crystal, system, method, remark, result
amorphous oxide of In and Zn in the atomic ratio 1:5, "Zn atom (bonded to 4 O; 2.58 Å from the defect) at interstitial H (charge +1; as a hydroxyl; nearest metals Zn at 2.2 Å, Zn at 2.3 Å, Zn at 2.4 Å, Zn at 2.5 Å and Zn at 2.6 Å)", HSE06 on r²SCAN geometries, such values missed their lab check; a learned potential made the glass, QCC C_Q for Zn-67 13.0 MHz
amorphous InGaZnO_x (In/Ga/Zn molar ratio 2/1/3), "Zn atom (with a share of the trapped electrons; neighbours O at 1.95, 2.02 and 2.03 Å; nearest metal Ga at 2.53 Å; 1.72 Å from the defect) at an O vacancy (charge 0; the missing O was bonded to 1 Ga and 3 Zn; nearest metals Ga at 1.6 Å, Zn at 1.7 Å, Zn at 1.9 Å, Zn at 2.4 Å and Zn at 3.4 Å)", LAK on r²SCAN geometries, "such values missed their lab check; a learned potential made the glass; the sign means little, as η is near 1", QCC C_Q for Zn-67 9.0 MHz; asymmetry η_Q of the quadrupole coupling tensor 0.99
amorphous InGaZnO_x (In/Ga/Zn molar ratio 5/1/6), "Zn atom (bonded to 4 O; to 5 O without the defect; 2.35 Å from the defect) at an O vacancy (charge 0; the missing O was bonded to 2 In and 2 Zn; nearest metals In at 1.6 Å, In at 1.9 Å, Zn at 2.3 Å, Zn at 2.7 Å and Zn at 2.9 Å)", LAK on r²SCAN geometries, such values missed their lab check; a learned potential made the glass, QCC C_Q for Zn-67 21.6 MHz
amorphous oxide of Ga and Zn in the atomic ratio 1:2, "Zn atom (bonded to 4 O; 3.48 Å from the defect) at an O vacancy (charge +2; the missing O was bonded to 2 Ga and 2 Zn; nearest metals Zn at 2.1 Å, Ga at 2.2 Å, Ga at 2.5 Å, Zn at 2.6 Å and Zn at 3.1 Å)", r²SCAN, such values missed their lab check; a learned potential made the glass; includes a lasting rearrangement of the glass, QCC C_Q for Zn-67 32.1 MHz; asymmetry η_Q of the quadrupole coupling tensor 0.41
amorphous oxide of In and Zn in the atomic ratio 1:2, "Zn atom (bonded to 4 O; to 5 O without the defect; 2.11 Å from the defect) at an O vacancy with one H 2.5 Å away (charge -1; as H on metal; the missing O was bonded to 1 In and 3 Zn; the metals nearest to the vacant site are In at 1.6 Å, Zn at 1.8 Å, Zn at 1.8 Å, Zn at 2.1 Å and In at 3.4 Å)", HSE06 on r²SCAN geometries, "such values missed their lab check; a learned potential made the glass; it may ionize in a larger cell; metals trap two of the electrons, and in HSE06 such forms are almost never as stable as charge +1", QCC C_Q for Zn-67 -9.8 MHz
amorphous oxide of Ga and Zn in the atomic ratio 1:5, "Zn atom (bonded to 5 O; to 4 O without the defect; 2.48 Å from the defect) at interstitial H (charge +1; as a hydroxyl; nearest metals Zn at 2.5 Å, Zn at 2.6 Å, Zn at 2.6 Å, Zn at 2.7 Å and Zn at 2.7 Å)", HSE06 on r²SCAN geometries, "such values missed their lab check; a learned potential made the glass; includes a lasting rearrangement of the glass; the sign means little, as η is near 1", QCC C_Q for Zn-67 -6.9 MHz
amorphous oxide of In and Zn in the atomic ratio 1:3, "Zn atom (bonded to 4 O at 1.93 to 2.02 Å), pristine, quenched model 5", HSE06 on r²SCAN geometries, such values missed their lab check; a learned potential made the glass, QCC C_Q for Zn-67 29.7 MHz
amorphous In-Ga-Zn oxide (In:Ga:Zn = 1:1:2), "Zn atom (with a share of the trapped electrons; neighbours O at 1.96, 1.96 and 2.19 Å; nearest metal Ga at 2.51 Å; 1.58 Å from the defect) at an O vacancy holding one H (charge -1; as H on metal; the missing O was bonded to 1 Ga and 2 Zn; nearest metals Zn at 1.6 Å, Ga at 1.7 Å, Zn at 2.1 Å, Zn at 3.2 Å and Ga at 3.3 Å)", HSE06 on r²SCAN geometries, "such values missed their lab check; a learned potential made the glass; it may ionize in a larger cell; metals trap two of the electrons, and in HSE06 such forms are almost never as stable as charge +1", QCC C_Q for Zn-67 22.1 MHz; asymmetry η_Q of the quadrupole coupling tensor 0.24
amorphous Ga-Zn oxide (Ga:Zn = 1:1), "Zn atom (bonded to 4 O; 1.91 Å from the defect) at an O vacancy (charge +2; the missing O was bonded to 1 Ga and 2 Zn; nearest metals Zn at 1.9 Å, Ga at 2.4 Å, Zn at 2.4 Å, Ga at 2.7 Å and Zn at 2.8 Å)", HSE06 on r²SCAN geometries, "such values missed their lab check; a learned potential made the glass; the sign means little, as η is near 1", QCC C_Q for Zn-67 15.9 MHz
amorphous oxide of In and Zn in the atomic ratio 1:1, "Zn atom (bonded to 4 O; 2.72 Å from the defect) at an O vacancy with one H 3.6 Å away (charge -1; as H on metal; the missing O was bonded to 1 In and 3 Zn; the metals nearest to the vacant site are In at 2.0 Å, Zn at 2.1 Å, In at 2.4 Å, In at 2.6 Å and Zn at 3.1 Å)", r²SCAN, "such values missed their lab check; a learned potential made the glass; it may ionize in a larger cell; metals trap two of the electrons, and in HSE06 such forms are almost never as stable as charge +1", QCC C_Q for Zn-67 18.6 MHz; asymmetry η_Q of the quadrupole coupling tensor 0.55
amorphous InGaZnO_x (In/Ga/Zn molar ratio 1/1/4), "Zn atom (bonded to 4 O; 3.61 Å from the defect) at an O vacancy with one H 2.1 Å away (charge -1; as H on metal; the missing O was bonded to 1 Ga and 2 Zn; the metals nearest to the vacant site are Ga at 1.5 Å, Zn at 1.6 Å, Zn at 1.9 Å, Ga at 3.3 Å and Zn at 3.4 Å)", LAK on r²SCAN geometries, "such values missed their lab check; a learned potential made the glass; it may ionize in a larger cell; metals trap two of the electrons, and in HSE06 such forms are almost never as stable as charge +1", QCC C_Q for Zn-67 25.0 MHz
amorphous InGaZnO_x (In/Ga/Zn molar ratio 1/3/6), "Zn atom (bonded to 4 O; 3.64 Å from the defect) at an O vacancy (charge +2; the missing O was bonded to 1 Ga and 3 Zn; nearest metals Zn at 1.7 Å, Ga at 2.3 Å, Ga at 2.6 Å, Zn at 2.8 Å and Zn at 2.8 Å)", HSE06 on r²SCAN geometries, "such values missed their lab check; a learned potential made the glass; includes a lasting rearrangement of the glass; the sign means little, as η is near 1", QCC C_Q for Zn-67 30.8 MHz
amorphous Ga-Zn oxide (Ga:Zn = 2:1), "Zn atom (bonded to 4 O; 2.54 Å from the defect) at interstitial H (charge +1; as a hydroxyl; nearest metals Zn at 2.4 Å, Zn at 2.5 Å, Ga at 2.6 Å, Zn at 2.7 Å and Ga at 3.0 Å)", LAK on r²SCAN geometries, such values missed their lab check; a learned potential made the glass; includes a lasting rearrangement of the glass, QCC C_Q for Zn-67 16.3 MHz
amorphous InGaZnO_x (In/Ga/Zn molar ratio 1/3/2), "Zn atom (bonded to 4 O; 3.73 Å from the defect) at an O vacancy with one H 2.2 Å away (charge -1; as H on metal; the missing O was bonded to 3 Ga; the metals nearest to the vacant site are Ga at 1.6 Å, Ga at 1.6 Å, Ga at 2.5 Å, Ga at 3.2 Å and Ga at 3.3 Å)", HSE06 on r²SCAN geometries, "such values missed their lab check; a learned potential made the glass; metals trap two of the electrons, and in HSE06 such forms are almost never as stable as charge +1", QCC C_Q for Zn-67 -8.2 MHz
amorphous In-Zn oxide (In:Zn = 2:1), "Zn atom (bonded to 4 O; 3.96 Å from the defect) at an O vacancy holding one H (charge -1; as H on metal; the missing O was bonded to 2 In and 1 Zn; nearest metals In at 1.4 Å, In at 2.0 Å, Zn at 3.1 Å, Zn at 3.2 Å and In at 3.7 Å)", LAK on r²SCAN geometries, "such values missed their lab check; a learned potential made the glass; metals trap two of the electrons, and in HSE06 such forms are almost never as stable as charge +1; includes a lasting rearrangement of the glass", QCC C_Q for Zn-67 33.3 MHz
amorphous In-Ga-Zn oxide (In:Ga:Zn = 2:1:2), "Zn atom (bonded to 4 O; 3.27 Å from the defect) at an O vacancy holding two H (charge 0; as two H on metals; the missing O was bonded to 1 In, 1 Ga and 1 Zn; nearest metals Ga at 1.7 Å, Zn at 2.1 Å, In at 2.2 Å, Zn at 3.4 Å and Ga at 3.5 Å)", r²SCAN, such values missed their lab check; a learned potential made the glass, QCC C_Q for Zn-67 -20.1 MHz; asymmetry η_Q of the quadrupole coupling tensor 0.57
amorphous InGaZnO_x (In/Ga/Zn molar ratio 3/1/1), "Zn atom (with a share of the trapped electrons; neighbours O at 1.98 and 1.99 Å; nearest metal In at 2.55 Å; 5.41 Å from the defect) at interstitial H (charge -1; as a hydroxyl; nearest metals Ga at 2.5 Å, In at 2.7 Å, Ga at 2.7 Å, In at 2.9 Å and Ga at 3.1 Å)", r²SCAN, "such values missed their lab check; a learned potential made the glass; it may ionize in a larger cell; metals trap two of the electrons, and in HSE06 such forms are almost never as stable as charge +1; includes a lasting rearrangement of the glass", QCC C_Q for Zn-67 32.9 MHz; asymmetry η_Q of the quadrupole coupling tensor 0.14
amorphous In-Ga-Zn oxide (In:Ga:Zn = 1:2:1), "Zn atom (bonded to 4 O at 1.91 to 2.07 Å), defect-free, quenched sample 8", r²SCAN, such values missed their lab check; a learned potential made the glass, QCC C_Q for Zn-67 24.7 MHz; asymmetry η_Q of the quadrupole coupling tensor 0.49